compound	space group	system	method	remark	result
CHNH2 adsorbed on the W(110) surface	-	-	optB88-vdW//rev-vdW-DF2	the same calculation in rev-vdW-DF2 missed its lab check	formation energy referenced to gas-phase CH4, NH3 and H2 0.16 eV
reaction Al(EtCp)(CH3)2* → Al(EtCp)(CH3)* + CH3* on Al-terminated RuAl(100)	-	-	RPBE//rev-vdW-DF2	-	activation energy from the adsorbed reactant 0.80 eV; Ea,app (from the gas-phase reactant) 0.58 eV
CdTe	-	vanadium substitutional on cadmium	HSE06	-	minimum V–Te interatomic distance in charge state +1 2.69 Å; vanadium displacement from the lattice site in the +1 charge state 0.07 Å; minimum V–Te interatomic distance in charge state 0 2.76 Å; vanadium displacement from the lattice site in the 0 charge state 0.11 Å
sinoite (Si2N2O)	-	nitrogen vacancy (VN), charge -1, atom: Si with 1 O at 1.65 Å, 2 N at 1.75 to 1.81 Å and 1 Si at 2.46 Å, 1.8 Å from the defect	r2SCAN ΔSCF	such values missed their lab check; the frozen core may make Si's shifts 10 to 20% too large	Si 2p core-level shift relative to the perfect crystal -2.11 eV; Si 2p initial-state CLS vs. defect-free bulk -1.67 eV; core-hole screening component of the silicon 2p XPS chemical shift vs. the defect-free crystal -0.44 eV
polar orthorhombic (Pca21) Hf0.5Zr0.5O2 with Y on 12.5% of the cation sites and W on 6.25% of the cation sites	-	stress-free, one quasi-random Hf13Zr13Y4W2O64 cell	HSE06	not checked against measurements	calculated bandgap (counting any defect levels) 3.99 eV
amorphous indium gallium zinc oxide with an atomic ratio of In:Ga:Zn = 1:4:1	-	O atom (bonded to 1 In and 2 Ga; 2.66 Å from the defect) at interstitial H (charge -1; as H on metal; nearest metals Ga at 1.6 Å, Ga at 1.7 Å, Ga at 2.9 Å, Ga at 3.1 Å and Ga at 3.2 Å)	LAK on r2SCAN geometries	such values missed their lab check; a learned potential made the glass; usually not the lowest form at this charge	¹⁷O quadrupolar coupling constant C_Q 5.02 MHz
reaction SiI* + H* → HI* + Si* on Si-terminated tetragonal MoSi2(112) precovered with 7.3 Si per nm²	-	surface cell area 1.24 nm²	harmonic transition-state theory on r2SCAN+rVV10//rev-vdW-DF2	the same calculation in rev-vdW-DF2 missed its lab check on clean surfaces' barriers; an adsorbed state may be short-lived; the surface itself rearranges; the layer rearranges into a lower form than its reference; the search may have missed a lower arrangement of the layer; only an estimate, as no saddle converged	log10 of the reverse reaction rate per site in s⁻¹ at unit coverages and 300 °C 0.9
the aqueous equilibrium [AsCl2(OH)] + H2O ⇌ [AsCl2(OH)2]⁻ + H⁺	-	-	DLPNO-CCSD(T)/CBS//B3LYP-D4 plus ωB97M-V/SMD solvation with no outer waters and a literature proton hydration energy	the same calculation in ωB97M-V/SMD missed its lab check; the method's mean absolute error on like measurements is 4.4 log units	dissociation constant (pKa, 25 °C) 4.0
formation of iPr-amd* and SiI3* from SiI3N(C(CH3)(NCH(CH3)2))(CH(CH3)2)* on the NiSi2(111) surface terminated by Si atoms	-	iPr-amd: N,N'-diisopropylacetamidinate	r2SCAN+rVV10//rev-vdW-DF2	not checked against measurements; a lower, chelated state may have been missed	reaction energy with each species adsorbed separately -1.95 eV
gas-phase dissociation CuCp(SMe2)⁻ (in loosely held pieces) → Cu(SMe2)⁻ (as loosely held pieces) + Cp	-	-	ωB97M-V//ωB97X-D3(BJ)	not checked against measurements; a ground state's spin is unsure	E_diss at 0 K 2.66 eV
surface-fluorinated (-111)-oriented monoclinic HfO2 (fluorine areal density 18.3 nm⁻²)	-	C atom (bonded to 2 O and C) of intact adsorbed acetic acid, surface concentration Γ = 0.76 nm⁻²	PBEsol ΔSCF on r2SCAN+rVV10 geometries	not checked against measurements; the surface is metastable, as it has a lower form; a bond of the surface opens; less sure, as electrons probably drifted into a level that the hole pulls down	C 1s BE shift (reference: C attached to C and 2 O in AcOH vapor) 0.96 eV
wurtzite AlN with Ga on 16.7% of the cation sites and Lu on 16.7% of the cation sites	-	stress-free, one quasi-random Al32Ga8Lu8N48 cell	LDA	-	stiffened longitudinal acoustic velocity along c 7.69 km/s
amorphous In-Ga-Zn oxide (In:Ga:Zn = 2:3:1)	-	36 Ga atoms, defect-free, quenched sample 1	r2SCAN with semicore states	such values missed their lab check; a learned potential made the glass	mean absolute ⁷¹Ga quadrupolar coupling constant C_Q over all sites 17.5 MHz; mean abs(C_Q) of ⁷¹Ga (27 sites, Ga–O CN = 4) 17.8 MHz; mean abs(C_Q) of ⁷¹Ga (9 sites, Ga–O CN = 5) 16.6 MHz
wurtzite AlN with B on 25% of the cation sites, with the dopants filling adjacent basal planes in turn	-	stress-free, Al36B12N48 cell, single domain	r2SCAN+rVV10	this method missed its lab check	piezoelectric charge coefficient (d33) 4.4 pm/V; piezoelectric charge coefficient (d31) -2.0 pm/V; piezoelectric charge coefficient (d15) -3.3 pm/V; d33,f of a substrate-clamped film along the c axis 3.26 pm/V
loss of H⁺ from [Cd(NH2OH)(H2O)5]²⁺ to form [Cd(NH2OH)(OH)(H2O)4]⁺ in aqueous solution	-	ligand, in any protonation state: hydroxylamine	LC-ωPBE-D3(BJ)/SMD//B3LYP-D4 with no outer waters and a literature proton hydration energy	the same calculation in ωB97M-V/SMD missed its lab check; the method's mean absolute error on like measurements is 4.1 log units	dissociation constant (pKa, 25 °C) 8.8
gas-phase dissociation ZrCp2Cl → ZrCp2 + Cl	-	-	B2GP-PLYP-D3(BJ)//ωB97X-D3(BJ)	not checked against measurements	bond dissociation energy D_0 5.33 eV
MeNH2 adsorbed on bare Si(100), with buckled dimers (p(2×2))	-	molecular adsorbate, areal density 0.85 nm⁻²	RPA+rSE@PBEsol//r2SCAN+rVV10	the same calculation in CCSD(T)-corrected RPA+rSE missed its lab check	adsorption energy (negative if bound) -1.82 eV
hcp Ti(0001) / L12 Al3Sc(111) junction	-	listed bottom to top, 4:1 surface-cell match, strain ≤ 0.8%, close-packed rows parallel	PBEsol + Landauer transport	the same calculation in r2SCAN missed its lab check on sharp joins of pure metals; an idealized interface; may not be converged	area-normalized resistance 7.42 fΩ m²; average electron reflection coefficient, incident from the bottom Ti 84.7 %; mean R for electrons entering the interface from the upper Al3Sc 80.0 %; Landauer conductance divided by cross-sectional area 0.1109 ×10¹⁵ S/m²
clean (100) surface of TiN	-	tricarbonyl(trimethylenemethane)ruthenium adsorbed on a full inhibitor layer of 1,2,4-triazole (bound by triazole → C2H2N3* + ½ H2; 5.6 per nm²), 1.78 nm² supercell	r2SCAN+rVV10	-	nearest-neighbour distance from the molecule's H to inhibitor N 2.52 Å; precursor Ru height relative to the top of the undisturbed layer (highest heavy atom) 3.2 Å; net Bader charge of the adsorbed molecule 0.00 e
clean (0001) facet of Ru	-	reaction HfCp(NMe2)3 → Hf(C5H5)(NMe2)2* + NMe2* (HfCp(NMe2)3 = (cyclopentadienyl)tris(dimethylamido)hafnium) at a full inhibitor layer of 1-hexyne (bound by BuCCH → C6H9* + ½ H2; 6.3 per nm²), less one molecule per cell,, 1.57 nm² supercell	r2SCAN+rVV10	not checked against measurements; a structure isn't fully relaxed; a surface atom is drawn up, over an unknown barrier; from a constrained structure, not a true saddle	transition-state energy referenced to the reactants at infinite separation 6.32 eV; activation barrier from the adsorbed state 6.92 eV; ETS(inhibited) − ETS(uninhibited), each at its best site 8.81 eV
gas-phase reaction GaMe3(py) → GaMe3 + pyridine	-	py: pyridine	a collision-limit estimate on r2SCAN-D4//PBE0-D3(BJ)	not checked against measurements	log10 of an upper bound on the high-pressure rate constant in s⁻¹ at 200 °C 9.4; log10 of an upper bound on the high-pressure rate constant in s⁻¹ at 300 °C 10.9; log10 of an upper bound on the high-pressure rate constant in s⁻¹ at 400 °C 11.9
4H-SiC	P63mc	oxygen–hydrogen complex (O_C–H_i), global-minimum configuration found for each charge state	HSE06	the pair may not be bound; not checked against measurements	CTL (+3/+1) referenced to the valence band edge, cell volume changed hydrostatically by -1.5% 0.412 eV; CTL (+3/+1) referenced to the valence band edge, cell volume changed hydrostatically by +1.5% 0.367 eV; ε(+3/+1) − E_VBM at -2% biaxial (001) strain 0.388 eV; CTL (+3/+1) from the valence band edge at -1% strain, [100] uniaxial loading, most favourable orientation 0.317 eV; CTL (+3/+1) from the valence band edge at +1% strain, [100] uniaxial loading, most favourable orientation 0.302 eV
Ti-site-substituted CaTiO3 in the perovskite structure (6 Hf per 8 f.u.)	-	single quasirandom supercell with P1 symmetry at zero stress	PBEsol	not checked against measurements	lowest optical phonon frequency at q = 0 (40-atom cell, no non-analytic correction) 70 1/cm; highest long-wavelength optical phonon frequency (40-atom cell, no longitudinal-transverse splitting) 802 1/cm
low-density amorphous InGaZnO4 (5.24 g/cm³)	-	In atom (bonded to 5 O at 2.10 to 2.25 Å), pristine structure from quench run 1	HSE06 on r2SCAN geometries	such values missed their lab check, which had only other elements; a learned potential made the glass	¹¹⁵In quadrupolar coupling constant C_Q 242 MHz